First-principles data

When the reaction Rh(acac)(cod)* → Rh(acac)* + cod* on Rh(111) precovered with 5.7 NH per nm² (1.57 nm² cell, acac: acetylacetonate, cod: 1,5-cyclooctadiene) is calculated with RPBE//rev-vdW-DF2 (remark: the clean surface's value is doubtful; only an estimate, as no saddle converged; it binds differently on the clean surface), the transition-state energy relative to that on the clean surface, both referenced to the gas phase is 0.37 eV.
When Si2H6 adsorbed on Si-terminated tetragonal WSi2(112) precovered with 14.5 Si per nm² (1.24 nm² cell) is calculated with rev-vdW-DF2 (remark: this method missed its lab check on clean surfaces; the surface itself rearranges; the layer rearranges into a lower form than its reference; an adsorbed state may be short-lived; the search may have missed a lower arrangement of the layer), the adsorbate binding energy (negative = attractive) is -0.65 eV and the change in adsorbate binding energy from the clean surface (positive = weakened, negative = strengthened) is -0.26 eV.
When diffusion of the interstitial O along the coincidence interface of IrAl(110) with Ta-terminated WC-type TaN(0001) (matched at 9:16 surface cells, rotated by 5.9°, TaN strained by -0.4% and -4.2%) is calculated with GGA-PBEsol (remark: the same calculation in r2SCAN missed its lab check; an idealized interface), the point-defect segregation energy from bulk IrAl (negative if exothermic) is -3.33 eV.
When the tellurium-vacancy pair (Te_P–Vac_Ga) in zinc-blende GaP (charge +1, spin 3/2, about C3v symmetry, nucleus: Ga with 4 P at 2.35 to 2.36 Å, 2.35 Å from the atom with the most spin, mean of 6 alike) is calculated with HSE06 hybrid DFT (remark: the ground state is unsure; the isotropic part lacks core polarization), the gallium-69 contact hyperfine constant is -21.1 MHz and the axial hyperfine coupling constant b of ⁶⁹Ga (with A∥ = a + 2b) is 0.99 MHz.
When a Ga atom (bonded to 4 O; to 5 O without the defect; 3.47 Å from the defect) at an O vacancy (charge 0; the missing O was bonded to 3 Ga; nearest metals Ga at 1.6 Å, Ga at 1.7 Å, Ga at 1.8 Å, Ga at 3.2 Å and Ga at 3.4 Å) in glassy Ga2O3 is calculated with HSE06 on r2SCAN geometries (remark: such values missed their lab check; a learned potential made the glass), the ⁷¹Ga quadrupole coupling constant (C_Q) is 27.4 MHz.
When the reaction Sc* + CH3CN(g) → Sc(CH3CN)* at a top Sc atom (originally bonded to 5 F) on ScF3(100) at its fivefold site (1.62 nm² cell) is calculated with HSE06-D3(BJ)//r2SCAN+rVV10 (remark: not checked against measurements; includes a rearrangement of the surface), the reaction energy ΔE for taking up the ligand is -1.51 eV.
We ran rev-vdW-DF2//r2SCAN+rVV10 on the reaction Al* + 3 F* + Hdmae(g) → Al vacancy + AlF2(dmae)(g) + HF(g) (dmae = 2-dimethylaminoethoxide) at a top Al atom (originally bonded to 5 F) on 5-fold site of α-AlF3(01-12) (1.92 nm² cell) (remark: r2SCAN+rVV10 missed its lab check on which materials etch) and found that its overall ΔE per removed atom is 3.98 eV.
When Al on Si's site next to F on O's site in alpha-quartz SiO2 (space group P3221) (in its lowest form at each charge) is calculated with HSE06 hybrid DFT (remark: the supercell may bias an open shell's anisotropy; not checked against measurements), the variation in defect formation energy with Fermi level at the top of the valence band, charge state +1, isotropic volume change of -1.5% is 31 meV, the variation in defect formation energy with Fermi level at the top of the valence band, charge state +1, isotropic volume change of +1.5% is -28 meV, the change in defect formation energy at -2% biaxial strain in the (001) plane for charge state +1, with the Fermi level at the VBM is 86 meV, the change in defect formation energy at +2% biaxial strain in the (001) plane for charge state +1, with the Fermi level at the VBM is -73 meV, the change in defect formation energy at -1% strain under uniaxial stress along [100] for charge state +1, most favorable orientation, Fermi level at the VBM is -5 meV and the change in defect formation energy at +1% strain under uniaxial stress along [100] for charge state +1, most favorable orientation, Fermi level at the VBM is -32 meV.